DFT results

With DFT-PBEsol, we obtain for In₆As₃SbP₂ [No. 157] (-2% [0001] uniaxial strain) (remark: doubtful: the gap is so narrow that the bands may be crossed or inverted) a calculated band gap of 0.02 eV. With DFT-PBE, we obtain for TiPtAl₂ [No. 225] an elastic constant C12 of 119.7 GPa, an elastic constant C44 of 76.53 GPa, a largest spin moment on one atom of 1.360 μB, a Poisson's ratio (Hill average) of 0.331, a longitudinal speed of sound in a polycrystal of 5.115 km/s and a transverse speed of sound in a polycrystal of 2.572 km/s. Calculations on PtNiSi₂ [No. 31] (+0.5% [010] uniaxial strain) with SevenNet-0 (machine-learned potential) yield an energy relative to the unstrained cell of 0.099 meV/atom and a uniaxial stress, positive in tension of 0.456 GPa. With DFT-PBEsol, we obtain for a sheet of MoReS3Se (+1.5% uniaxial strain along a shortest lattice vector, other dimensions held) a mean distance to the nearest neighbour of 2.400 Å, a height between the outermost atoms of 3.283 Å, a shortest distance from Se to its first shell of neighbours of 2.534 Å and a longest distance from Se to its first shell of neighbours of 2.564 Å.